Simulation summary

HSE06 run on Sr2FeTeO6 (space group P-1) finished: calculated minimum vertical gap between the valence and conduction bands = 2.14 eV, calculated fundamental gap including spin–orbit effects = 1.96 eV
r²SCAN run on hexagonal LuScO3 (lutetium scandium oxide) (space group P63/mmc) finished: electronic band gap at the r2SCAN level without SOC = 3.46 eV
r²SCAN run on tetragonal zirconium niobium ruthenium silicide (Zr2NbRu5Si2) (space group P4/mbm) finished: bare conduction-electron plasma energy Ep = 2.67 eV, unscreened plasma energy (minimum over polarisation directions) = 0.76 eV, energy of the lowest plasmon mode = 21.04 eV, total solar absorptance of an opaque surface = 46 %, VLT (10 nm film) = 14 %, spectral width of the indefinite-permittivity range = 0.18 eV
r²SCAN run on hexagonal TiTaGeC (space group P-6m2) finished: L* value = 74, CIELAB a* (+ red, − green) = 2, b* = 2, C*ab = 3